Simulation summary

According to DFT-r2SCAN, a Se-on-O substitution in Bi2SrO6 (P-31m) (1/18 substitution) has a cell length a of 5.625 angstrom, a unit-cell edge length c of 5.508 angstrom, a ⟨dNN⟩ (dopant site, 2-fold coordination) of 2.634 angstrom and a volumetric strain based on volume per atom of 4.521 %. At the DFT-HSE06 level, a Pt-on-Zn substitution in chalcopyrite zinc tin arsenide (I-42d) (1/8 substitution) (remark: doubtful: it includes the strain energy of another functional's geometry) shows a substitution energy of 1.13 eV. According to DFT-HSE06, InSc2N (P6_3/mmc) (remark: doubtful: it includes the strain energy of another functional's geometry) has a ΔEf of -1.29 eV atom⁻¹. At the DFT-HSE06 level, the AuTaHf2 (110) surface (P4/mmm) (slab thickness = 9.5 Å) (remark: doubtful: it includes the strain energy of another functional's geometry) shows a surface energy per unit area of 1.86 J m-2. According to DFT-HSE06, Y2Si3Ge3 (C2/m) has a computed band gap of 0.00 eV. At the optB88-vdW level, Al7Ag2Mg3 (R-3m) shows a density of states N(E) averaged over approximately EF ± 0.4 eV of 0.341 states/eV per atom. According to DFT-HSE06, Au2Pd5Te (I4/mmm) (remark: doubtful: it includes the strain energy of another functional's geometry) has a ΔEf of -0.28 eV atom⁻¹. According to DFT-r2SCAN, TaW2 (P21/m) has a Debye temperature from elastic constants of 343.3 K. According to DFT-r2SCAN, a S-on-F substitution in TiNaRb2F6 (Fm-3m) (1/24 substitution) has a net μ_spin per cell of 2.871 μB and a maximum local spin moment of 0.759 μB. At the DFT-HSE06 level, the potassium hexafluorogermanate (110) surface (Fm-3m) (slab thickness = 11.6 Å) shows a computed band gap of 8.52 eV. According to DFT-PBEsol, a (110) film of Ir2ZnAl (about 13 Å thick, with Co for the outermost Ir) (remark: doubtful) has a density of states N(E) averaged over approximately EF ± 0.2 eV of 0.846 states/eV per atom. At the r²SCAN+SOC level, the BaAs2Te2Se6 (110) surface (P-1) (slab thickness = 13.0 Å) (remark: doubtful: it includes the strain energy of another functional's geometry) shows a surface energy per unit area of 0.15 J m-2.